Simulation summary

compound  functional  remark  result
a-TiO2-Nb2O5-PbO (molar ratio 86:7.5:6.5)  DFT-r2SCAN  a learned potential made the glass  static dielectric constant 32.6
a-As44Se37S13Ge6  r²SCAN with HSE06's shift  a learned potential made the glass; this method failed a lab check: Tauc gap, between like materials  calculated Tauc gap 1.45 eV